Simulation summary

Within r²SCAN, diffusion of the interstitial H along the Σ5 (001) twist grain boundary in diamond-cubic Si (charge 0) (remark: not checked against measurements) is found to have a segregation energy relative to the same defect in bulk Si (negative = favorable) of -0.70 eV.